Calculated properties

Within MACE-MPA-0 (machine-learned potential), FeY8Sb3Te4 (R-3m) is found to have an enthalpy of formation of -1.10 eV atom⁻¹.
Within DFT-HSE06, GdCuO3 (R-3c) is found to have a theoretical Eg of 0.00 eV.
sodium manganese arsenide (NaMnAs) (P4/nmm) was studied in HSE06+D3(BJ) (remark: not the ground state), where its theoretical Eg equals 0.00 eV.
Within DFT-PBEsol, SnCd6S3Se4 (Cm) (-1% (001) biaxial strain) is found to have a cell volume per atom of 21.5 Å³ per atom.
Within DFT-r2SCAN, barium tin oxide (Ba6SnO8) (Fm-3m) is found to have a theoretical direct band gap of 1.881 eV.
Within HSE06+D3(BJ), C5H10N10O2 (P-1) is found to have a theoretical direct band gap of 4.805 eV and a reciprocal of the direction-averaged inverse hole effective mass of 4.125 m_0.
Within DFT-r2SCAN, TiCr2MnO8 (Cm) is found to have a theoretical Eg of 0.19 eV.
Within revTPSS, a sheet of AgP2BiSe6 is found to have a theoretical Eg of 1.63 eV.